Calculated properties

| compound | space group | system | method | remark | result |
|---|---|---|---|---|---|
| an adatom of K on free-standing monolayer 1T-SnS2 | - | - | rev-vdW-DF2 | a shallow level, mostly set by the cell's size; depends on the cell's size; such values missed their lab check | (0/+1) level relative to the valence band maximum 1.13 eV; (0/+1) level's depth below the conduction band minimum 0.35 eV; ε(+1/0) vs. vacuum -5.81 eV |
| 3C-silicon carbide | No. 216 | H interstitial (H$_{i}$) | r2SCAN with HSE06 band edges | - | (−1/+1) level relative to the valence band maximum 1.80 eV; (−1/+1) level's depth below the conduction band minimum 0.43 eV |
| indium gallium zinc oxide | No. 160 | substitutional Er impurity at the Zn site (Er$_{Zn}$) | HSE06 + a hydrogenic model with r2SCAN's band mass | the host's gap may be too narrow; this method missed its lab check; 4f levels left out | (0/+1) level relative to the valence band maximum 3.01 eV; (0/+1) level's depth below the conduction band minimum 0.03 eV |
| gallium nitride | - | substitutional Re impurity at the Ga site (Re$_{Ga}$), charge-state-specific ground-state geometry | DD-r2SCAN | not checked against measurements | (+1/+2) level relative to the valence band maximum 2.28 eV; dε(+2/+1)/dP, referenced to the VBM -8 meV/GPa; d(E$_C$ − E$_T$)/dp, +2/+1 level 45 meV/GPa |
| S monovacancy in 2% biaxially tensile-strained freestanding single-layer 2H-MoS$_2$ | - | - | r2SCAN+rVV10 + SOC | such values missed their lab check | (−1/0) level relative to the valence band maximum 1.23 eV; (−1/0) level's depth below the conduction band minimum 0.06 eV; ε(0/-1) vs. vacuum -4.78 eV |
| m-hafnium oxide | - | substitutional Pd impurity at the Hf site (Pd$_{Hf}$), charge-state-specific ground-state geometry | DD-r2SCAN | not checked against measurements | (−1/0) level relative to the valence band maximum 2.68 eV; dε(0/-1)/dP, referenced to the VBM 33 meV/GPa; d(E$_C$ − E$_T$)/dp, 0/-1 level -26 meV/GPa |
| adatom of H on free-standing pentagonal monolayer PdSe$_2$ | - | - | r2SCAN+rVV10 + SOC | such values missed their lab check | (0/+1) level relative to the valence band maximum 0.26 eV; (0/+1) level's depth below the conduction band minimum 1.34 eV; ε(+1/0) vs. vacuum -5.34 eV; (−1/0) level relative to the valence band maximum 1.04 eV; (−1/0) level's depth below the conduction band minimum 0.57 eV; ε(0/-1) vs. vacuum -4.57 eV |
| isolated gold adatom on an unsupported 2H-WTe$_2$ monolayer | - | - | DFT-HSE06 | such values missed their lab check | (0/+1) level relative to the valence band maximum 0.16 eV; (0/+1) level's depth below the conduction band minimum 1.37 eV; ε(+1/0) vs. vacuum -4.84 eV; (−1/0) level relative to the valence band maximum 1.24 eV; (−1/0) level's depth below the conduction band minimum 0.28 eV; ε(0/-1) vs. vacuum -3.75 eV |